{"compound": "(2×1)-reconstructed Si(100) surface with each dimer capped by one NH2 and one H and all NH2 on the same side of the row", "system": "band of the Si-N stretch of NH2 bonded to Si (mixed with the motion of the slab's own bonds; 2 modes per cell) at the reacting site before the step N-H* + HfCl4 → N-HfCl3* + HCl, 1.2 nm² cell", "method": "DFT (PBEsol)", "remark": "not checked against measurements", "IIR per cell (E ⊥ surface) [km/mol]": 20}
{"compound": "amorphous HfO2 with 6.7 OH/nm²", "system": "reaction O-H* + HfCp(NMe2)3 → O-Hf(C5H5)(NMe2)2* + HNMe2 (HfCp(NMe2)3 = (cyclopentadienyl)tris(dimethylamido)hafnium) at a full inhibitor layer of (dimethylamino)trimethylsilane (bound by SiMe3(NMe2) + H* → SiC3H9* + C2H7N; 2.5 per nm²), less one molecule per cell,, 1.19 nm² cell", "method": "r2SCAN+rVV10", "remark": "not checked against measurements; one patch of a glass that a learned potential made", "transition-state level, with the zero of energy at the separated reactants [eV]": -0.50, "reaction barrier from the adsorbed state [eV]": 0.64, "ΔETS, inhibited minus uninhibited surface, each at its best site [eV]": 1.23, "adsorbed-product state energy with respect to the isolated reactants [eV]": -0.56, "overall energy change of reaction from isolated reactants to isolated products [eV]": -0.69}
{"compound": "hexagonal lanthanum oxide", "space_group": "P-3m1, No. 164", "system": "aluminum on the lanthanum site, net spin 1 μB at charge +1 and 0 μB at charge 0", "method": "HISS", "remark": "such values missed their lab check", "relaxation energy in charge state +1, from the equilibrium geometry of charge state 0 [eV]": 1.16, "SHR in charge state +1, from the geometry of charge state 0": 42, "ħω_eff, charge state q = +1, along the +1/0 configuration coordinate [meV]": 23, "relaxation energy in charge state 0, from the equilibrium geometry of charge state +1 [eV]": 1.27, "SHR in charge state 0, from the geometry of charge state +1": 42, "ħω_eff, charge state q = 0, along the +1/0 configuration coordinate [meV]": 26}
{"compound": "amorphous form of InGaZnO4", "system": "Ga atom (neighbours O at 1.90, 1.90, 1.91 and 1.96 Å; H at 1.90 Å; nearest metal Ga at 3.10 Å; 1.9 Å from the defect) at an O vacancy holding one H (charge +1; as H on metal; the missing O was bonded to 1 In and 2 Ga; nearest metals Ga at 1.9 Å, Ga at 2.1 Å, In at 2.3 Å, Zn at 2.8 Å and Zn at 3.1 Å)", "method": "HSE06 ΔSCF on r2SCAN geometries", "remark": "not checked against measurements; a learned potential made the glass; includes a lasting rearrangement of the glass; without the cell's charged background, about 0.2 eV higher per unit of positive charge", "Ga 2p binding energy relative to the average for gallium in the defect-free film [eV]": 0.07}
{"compound": "gaseous WI3⁺", "system": "triplet, cation of: tungsten triiodide", "method": "ωB97X-D3(BJ)", "remark": "a ground state's spin is unsure", "smallest tungsten–iodine internuclear separation (central atom to ligand) [Å]": 2.484, "maximum W–I distance (central atom to ligand) [Å]": 2.501, "I-W-I bond angle (min.) [deg]": 115, "maximum I-W-I angle [deg]": 129}
{"compound": "K + La system (two neutral atoms in free space)", "system": "lowest electronic state found, classical scattering by the repulsive part of the potential, K striking La at rest, by laboratory energy", "method": "scalar-relativistic r2SCAN", "remark": "not checked against measurements", "Sn(E = 128 eV) [eV Å²]": 217, "Sn(E = 384 eV) [eV Å²]": 383, "Sn(E = 1281 eV) [eV Å²]": 635, "Sn(E = 3844 eV) [eV Å²]": 952}
{"compound": "pristine (0001) facet of α-phase Al2O3", "system": "N atom (bonded to 2 H and N) of intact adsorbed N2H4, coverage 0.73 per nm²", "method": "HSE06 ΔSCF on r2SCAN+rVV10 geometries", "EB(N 1s) (adsorbate-free surface E_vac = 0, calibrated to one experimental line) [eV]": 405.93}
{"compound": "subsurface nitrogen occupying an interstitial position in Mo(111)", "system": "1.9 N atoms/nm², most stable site up to 2.15 Å deep", "method": "rev-vdW-DF2", "height h of N above the top atoms of the bare surface [Å]": -2.40, "distance between N and the closest Mo atom [Å]": 2.01, "QTAIM charge of N [e]": -1.36}
{"compound": "V_O–F complex near the a-HfO2/a-InGaZnO4 interface", "system": "1.0 Å into the amorphous InGaZnO4 from interface 1", "method": "hybrid DFT (HSE06)", "remark": "one site in one model; shallow levels aren't counted; includes a wider rearrangement of the stack", "charge state stable throughout the band gap of amorphous InGaZnO4 [e]": 1}
{"compound": "substitutional Ti at a top-layer Sc site of the Sc-terminated ScSi(010) surface", "system": "axes c < a < b", "method": "rev-vdW-DF2", "height h of Ti above the top atoms of the bare surface [Å]": -0.24, "displacement Δr of Ti from its nominal lattice site [Å]": 0.24, "distance between Ti and the closest Si atom [Å]": 2.66, "distance between Ti and the closest Sc atom [Å]": 3.01, "QTAIM charge of Ti [e]": 1.02, "maximum host-atom displacement Δr_max [Å]": 0.06}
{"compound": "the aqueous cleavage of the Ge-N bond of Ge(OH)3-NH2 (a cluster model of the oxidised surface of a nitride of Ge) by H2O2 (keeping its O-O bond)", "system": "3 further explicit waters, etchant at 1 mol/L, associative path", "method": "LC-ωPBE-D3(BJ)/SMD//B3LYP-D4", "remark": "this method missed its lab check", "free energy of adduct intermediate IM3 with respect to the isolated reactants at 25 °C [kJ/mol]": 19.9, "TS4 Gibbs energy ΔG referenced to the separate reactants at 25 °C (Ge–O bond rupture) [kJ/mol]": 25.8, "Gibbs free energy change from the separated reactants to the fourth intermediate (an adduct) at 25 °C [kJ/mol]": -14.6, "ΔG of TS5 (Ge–N cleavage) vs. separated reactants at 25 °C [kJ/mol]": 26.2, "Gibbs free energy of the product complex relative to the separated reactants at 25 °C [kJ/mol]": -3.7}
{"compound": "zinc-blende ZnSe", "system": "copper on the zinc site", "method": "hybrid DFT (HSE06)", "remark": "a further charge may be stable; this method missed its lab check", "highest stable charge state [e]": 0.00, "lowest stable charge state [e]": -1}
{"compound": "low quartz (silica)", "system": "carbon on the silicon site adjacent to carbon on the silicon site, charge +1, spin 1/2, about C1 symmetry, nucleus: Si with 4 O at 1.61 Å, 4.11 Å from the atom with the most spin", "method": "PBEsol on HSE06 geometries", "spin-up minus spin-down electron count in the atom's Voronoi cell [electrons]": 0.001}
{"compound": "W(OH)F4(a) → WF4(a) + OH(a) on the tungsten (110) surface", "method": "rev-vdW-DF2", "remark": "this method missed its lab check", "transition-state energy relative to the adsorbed reactant [eV]": 0.13}
{"compound": "amorphous Si2N2O with 1.7 NH2, 3.4 OH and 3.4 NH per nm²", "system": "reaction O-H* + AsH3 → O-AsH2* + H2, 1.18 nm² cell, gas at 10 Pa", "method": "transition-state theory on ωB97M-V//r2SCAN+rVV10", "remark": "r2SCAN+rVV10 missed its lab check on sticking probabilities; its edge-sharing tetrahedra may be unusually reactive; one patch of a glass that a learned potential made; the slab has a lower form; with estimated vibrations", "log10 of the first-order rate constant for reaction of the adsorbed species, in s⁻¹, at 250 °C": -13.7}
{"compound": "elementary step *SiHF → *SiF + *H on tetragonal-phase MoSi2(110) with mixed Mo/Si termination", "method": "optB88-vdW//rev-vdW-DF2", "remark": "the same calculation in rev-vdW-DF2 missed its lab check", "transition-state energy relative to the adsorbed reactant [eV]": 0.59}